DFT results

gaseous Mo(CF3)Cl5⁻, doublet, anion of: pentachloro(trifluoromethyl)molybdenum
functional: ωB97X-D3(BJ)
Mo–C separation: 2.210 Å
length of the shortest bond between central Mo and ligand Cl: 2.286 Å
longest Mo–Cl distance from the central atom to a ligand: 2.398 Å
θ_min(C–Mo–Cl): 74 deg
largest C–Mo–Cl bond angle: 153 deg
smallest ∠(Cl–Mo–Cl): 80 deg

reactant complex of the gas-phase ligand exchange MoH2Cp2 + Al(CH3)3 → MoH2(CH3)Cp + Al(CH3)2Cp, singlet state
functional: ωB97X-D3(BJ)
molybdenum–carbon distance for the bond that the reaction cleaves: 2.23 Å
Mayer bond order of the Mo–C bond broken in the reaction: 2.53
aluminum–carbon distance for the bond that the reaction cleaves: 1.98 Å
Mayer bond order of the Al–C bond broken in the reaction: 1.03
r(Mo–C) for the bond made in the reaction: 4.04 Å
Mo-C MBO (bond formed on reaction): 0.00

gas-phase reaction Mo(MeCp)(CO)2(NO) + C6H5OH → Mo(OC6H5)(CO)2(NO) + MeCpH, second reactant: a molecular model of a phenolic hydroxyl; surface modeled: an oxidised carbon mask, or a resist; MeCpH: 1-methylcyclopentadiene
functional: ωB97X-D3(BJ)
internuclear separation of the reacting Mo–C bond in the first reactant: 2.33 Å
Mayer bond index for the Mo-C bond that reacts in the first reactant: 1.75
q_Hirshfeld(Mo) in the first reactant: 0.35 e
H–O bond length (reacting bond, second reactant): 0.96 Å
MBO(H–O) for the reacting bond in the second reactant: 0.96

gaseous Mo(iPr)F5, name: pentafluoro(isopropyl)molybdenum
functional: ωB97X-D3(BJ)
center-to-ligand Mo-C separation: 2.138 Å
length of the shortest bond between central Mo and ligand F: 1.840 Å
longest Mo–F distance from the central atom to a ligand: 1.856 Å
θ_min(C–Mo–F): 77 deg
largest C–Mo–F bond angle: 136 deg
smallest ∠(F–Mo–F): 80 deg

gaseous MoMeF4⁻, triplet, anion of: tetrafluoro(methyl)molybdenum
functional: ωB97X-D3(BJ)
Mo–C separation: 2.100 Å
center-to-ligand Mo-F separation: 1.930 Å
θ_min(C–Mo–F): 94 deg
largest C–Mo–F bond angle: 96 deg
smallest ∠(F–Mo–F): 89 deg
largest fluorine–molybdenum–fluorine bond angle: 170 deg

reactant complex of the gas-phase reaction Mo(MeCp)(CO)2(NO) + Si(NH2)4 → Mo(NH2)(CO)2(NO) + Si(NH2)3(cyclo[C(CH3)CHCHCHCH]), singlet; second reactant: a molecular model of an amino group; surface modeled: silicon nitride
functional: ωB97X-D3(BJ)
molybdenum–carbon distance for the bond that the reaction cleaves: 2.32 Å
Mayer bond order of the Mo–C bond broken in the reaction: 1.83
silicon–nitrogen distance for the bond that the reaction cleaves: 1.71 Å
Mayer bond order of the Si–N bond broken in the reaction: 1.20
r(Mo–N) for the bond made in the reaction: 3.98 Å
Mo-N MBO (bond formed on reaction): 0.02

gas-phase formation of MoO(CH3)Cl3 and Al(CH3)2Cl from MoOCl4 and Al(CH3)3 via ligand exchange
functional: ωB97X-D3(BJ)
length of the new molybdenum–carbon bond in the first reaction product: 2.16 Å
Mayer's bond order for the new molybdenum-carbon bond in the first-listed product: 1.03
q_Mo (Hirshfeld, product 1): 0.81 e
Al–Cl internuclear separation for the new bond in the second-listed product: 2.11 Å
Mayer bond index for the Al-Cl bond formed in the second product: 1.14
q(Al) (Hirshfeld, second product): 0.58 e

gas-phase ligand exchange MoCp(CO)2(NO) + AlCl3 → MoCl(CO)2(NO) + AlCpCl2
functional: ωB97X-D3(BJ)
internuclear separation of the reacting Mo–C bond in the first reactant: 2.34 Å
Mayer bond index for the Mo-C bond that reacts in the first reactant: 1.78
q_Hirshfeld(Mo) in the first reactant: 0.36 e
Al–Cl bond length (reacting bond, second reactant): 2.07 Å
MBO(Al–Cl) for the reacting bond in the second reactant: 1.27
q(Al) (Hirshfeld, second reactant): 0.54 e

product complex of the gas-phase silylation Mo(CH2CHCH2)Cp(CO)2 + SiH4 → Mo(SiH3)Cp(CO)2 + CH3CHCH2, singlet state
functional: ωB97X-D3(BJ)
molybdenum–carbon distance for the bond that the reaction cleaves: 2.29 Å
Mayer bond order of the Mo–C bond broken in the reaction: 1.28
hydrogen–silicon distance for the bond that the reaction cleaves: 2.70 Å
Mayer bond order of the H–Si bond broken in the reaction: 0.00
r(Mo–Si) for the bond made in the reaction: 2.53 Å
Mo-Si MBO (bond formed on reaction): 0.75

gas-phase ligand exchange MoH2Cp2 + Al(CH3)3 → MoH2(CH3)Cp + Al(CH3)2Cp
functional: ωB97X-D3(BJ)
length of the new molybdenum–carbon bond in the first reaction product: 2.08 Å
Mayer's bond order for the new molybdenum-carbon bond in the first-listed product: 1.01
q_Mo (Hirshfeld, product 1): 0.46 e
Al–C internuclear separation for the new bond in the second-listed product: 2.26 Å
Mayer bond index for the Al-C bond formed in the second product: 1.88
q(Al) (Hirshfeld, second product): 0.50 e

gaseous Mo(CO)2(PMe3)⁺, doublet, cation of: dicarbonyl(trimethylphosphine)molybdenum
functional: ωB97X-D3(BJ)
center-to-ligand Mo-C separation: 1.936 Å
Mo–P separation: 2.389 Å
angle subtended at Mo by two C atoms: 80 deg
θ_min(C–Mo–P): 88 deg
largest C–Mo–P bond angle: 89 deg

gaseous Mo(C2H4), name: (ethylene)molybdenum
functional: ωB97X-D3(BJ)
center-to-ligand Mo-C separation: 2.103 Å

gas-phase formation of MoO(CH3)F3 and Al(CH3)2F from MoOF4 and Al(CH3)3 via ligand exchange
functional: ωB97X-D3(BJ)
length of the new molybdenum–carbon bond in the first reaction product: 2.11 Å
Mayer's bond order for the new molybdenum-carbon bond in the first-listed product: 1.09
q_Mo (Hirshfeld, product 1): 1.04 e
Al–F internuclear separation for the new bond in the second-listed product: 1.67 Å
Mayer bond index for the Al-F bond formed in the second product: 1.06
q(Al) (Hirshfeld, second product): 0.65 e

transition state of the gas-phase reaction MoH2Cp2 + Si(OH)4 → MoH2(OSi(OH)3)Cp + CpH, singlet path; second reactant: a molecular model of a silanol, in a model with no Si-H; surface modeled: silica
functional: ωB97X-D3(BJ)
length of the breaking Mo–C bond: 2.17 Å
Mayer bond index of the breaking Mo···C bond: 1.98
length of the breaking H–O bond: 1.24 Å
Mayer bond index of the breaking H···O bond: 0.36
incipient Mo–O bond distance: 2.13 Å
Mo–O Mayer bond order (forming bond): 0.41

gas-phase formation of MoO2(C2H5)F and Al(C2H5)2F from MoO2F2 and Al(C2H5)3 via ligand exchange
functional: ωB97X-D3(BJ)
length of the new molybdenum–carbon bond in the first reaction product: 2.09 Å
Mayer's bond order for the new molybdenum-carbon bond in the first-listed product: 1.02
q_Mo (Hirshfeld, product 1): 0.97 e
Al–F internuclear separation for the new bond in the second-listed product: 1.67 Å
Mayer bond index for the Al-F bond formed in the second product: 1.06
q(Al) (Hirshfeld, second product): 0.63 e

the transition state of the gas-phase ligand exchange Mo(CH2CHCH2)Cp(CO)2 + AlCl3 → Mo(CH2CHCH2)Cl(CO)2 + AlCpCl2, singlet path, step 1 of 2
functional: ωB97X-D3(BJ)
molybdenum–carbon distance for the bond that the reaction cleaves: 2.37 Å
Mayer bond order of the Mo–C bond broken in the reaction: 1.38
aluminum–chlorine distance for the bond that the reaction cleaves: 2.18 Å
Mayer bond order of the Al–Cl bond broken in the reaction: 0.81
r(Mo–Cl) for the bond made in the reaction: 2.75 Å
Mo-Cl MBO (bond formed on reaction): 0.44

gaseous Mo(CO)2(NH3)⁻, doublet, anion of: amminedicarbonylmolybdenum
functional: ωB97X-D3(BJ)
center-to-ligand Mo-C separation: 1.863 Å
Mo–N separation: 2.238 Å
angle subtended at Mo by two C atoms: 83 deg
C–Mo–N interatomic angle: 94 deg

the product complex of the gas-phase silylation Mo(CH2CHCH2)Cp(CO)2 + Si2H6 → Mo(SiH3)Cp(CO)2 + SiH3CH2CHCH2, singlet
functional: ωB97X-D3(BJ)
molybdenum–carbon distance for the bond that the reaction cleaves: 2.31 Å
Mayer bond order of the Mo–C bond broken in the reaction: 1.38
breaking Si–Si bond length: 5.85 Å
Si–Si Mayer bond order (breaking bond): 0.00
r(Mo–Si) for the bond made in the reaction: 2.54 Å
Mo-Si MBO (bond formed on reaction): 0.83

the gas-phase ligand exchange MoO2F2 + Zn(C2H5)2 → MoO2(C2H5)F + Zn(C2H5)F
functional: ωB97X-D3(BJ)
length of the new molybdenum–carbon bond in the first reaction product: 2.09 Å
Mayer's bond order for the new molybdenum-carbon bond in the first-listed product: 1.02
q_Mo (Hirshfeld, product 1): 0.97 e
Zn–F internuclear separation for the new bond in the second-listed product: 1.76 Å
Mayer bond index for the Zn-F bond formed in the second product: 0.79
q(Zn) (Hirshfeld, second product): 0.56 e